Computed values

RhSi (rhodium silicide) (space group Pnma), V_Si–I complex, iodine with 6 Rh and 4 Si in its coordination shell
functional: r2SCAN+rVV10 on rescaled r2SCAN geometries
remark: not checked against measurements; the lowest interstitial has a host atom off its site, which may take a high barrier to reach; the small cell strains the interstitial, raising its energy
vacancy trapping energy of interstitial iodine neglecting zero-point energy (positive when trapping is favorable): 5.48 eV
energy released when the vacancy captures an interstitial I atom (positive if exothermic, with r²SCAN zero-point correction): 5.48 eV